Computed values

Er-substituted polar orthorhombic ZrO₂ with Er on 6.25% of cation sites and 1.56% of the O sites vacant to compensate it, biaxially strained (+2%) (001) film, single Zr₃₀Er₂O₆₃ SQS, coherent polarization reversal by exchange of the polar and nonpolar spacer layers by r2SCAN+rVV10 (remark: not checked against measurements; the path passes a structure below both polar states; probably an upper bound) -> switching barrier Eb 14.3 meV per formula unit
the reaction Ni(iPr-dad)2* → Ni(iPr-dad)* + iPr-dad* on Al/Ni-terminated NiAl(110) precovered with 4.9 C2H5 per nm², 1.64 nm² cell, iPr-dad: 1,4-diisopropyl-1,4-diazabutadiene by harmonic transition-state theory on rev-vdW-DF2 (remark: this method missed its lab check on clean surfaces' barriers; a lower path may have been missed; may be too fast, as any rise to the separated fragments isn't counted) -> 200 °C forward rate constant, log10(k/s⁻¹) -13.5, 300 °C forward rate constant, log10(k/s⁻¹) -8.7, 400 °C forward rate constant, log10(k/s⁻¹) -5.4, log10 of the reactive sticking coefficient at 300 °C, neglecting site blocking by the layer -21.8
BN (space group F-43m), Mg on B's site next to interstitial H, charge +1, spin 1/2, about Cs symmetry, nucleus: H with 1 N at 1.00 Å, part of the defect, 3.92 Å from the atom with the most spin by DD-PBE0 on HSE06 geometries (remark: probably depends on the cell's size) -> A_iso(¹H) -0.97 MHz, axial component b of the ¹H hyperfine tensor (with A∥ = a + 2b) 0.70 MHz, integrated spin magnetization in the atom's Voronoi volume 0.000 electrons
hafnium (Hf) (space group P6₃/mmc), under uniaxial tension along [10-10], all other stress components relaxed by r2SCAN meta-GGA -> transverse strain along [-12-10] at 1% tensile strain -0.3 %, transverse strain along [-12-10] at 2.5% tensile strain -0.7 %, transverse strain along [-12-10] at 5% tensile strain -1.3 %
C₂H₅* on Mo(110) with C5H5 preadsorbed at 2.3 nm⁻², lateral cell area: 1.75 nm² by optB88-vdW//rev-vdW-DF2 (remark: the same calculation in rev-vdW-DF2 missed its lab check on clean surfaces; the clean surface's cell may differ in width) -> shift in adsorption energy vs. the clean surface (positive if weaker) 0.08 eV
diffusion of the interstitial H along the Σ5 (210)[001] symmetric tilt grain boundary in diamond-cubic Si, charge state 0 by HSE06 hybrid DFT (remark: not checked against measurements) -> migration energy barrier in the [001] direction 0.35 eV, migration energy barrier in the [1-20] direction 0.65 eV, lowest-direction migration energy relative to bulk -0.05 eV, migration barrier in the easiest direction minus the bulk's, plus the segregation energy -0.46 eV
clean Al(111), Cl atom (bonded to Si, and to Al of the surface; one of 2 alike) of intact adsorbed SiHCl3, surface concentration Γ = 0.91 nm⁻² by r2SCAN+rVV10 (remark: partly dissociated, with a bond stretched by over 18%; at best metastable, as a reacted form is lower) -> Cl–Si bond length 2.50 angstrom, r(Cl_ads–Al_surf) 2.31 angstrom, height relative to the topmost heavy atom of the surface before adsorption 2.5 angstrom
tantalum disilicide (TaSi₂) (space group P6₂22), oxygen interstitial, another low-energy site, O with 2 Si and 2 Ta neighbors, 1.40 Å from the nearest ideal Si lattice position by r2SCAN+rVV10 on rescaled r2SCAN geometries (remark: not checked against measurements) -> E − E_ref (no ZPE, ref. = most stable site in r2SCAN, with O adjacent to 2 Si) 0.15 eV